C10H10Br4N2Pt (C2/m), +1.5% shear strain between [001] and [010]
functional: r2SCAN+D3(BJ)
remark: doubtful
reciprocal of the direction-averaged inverse hole effective mass: 3.158 m0

Ag4AlGa3S8 (#5)
functional: PBEsol
reciprocal of the direction-averaged inverse hole effective mass: 0.428 m0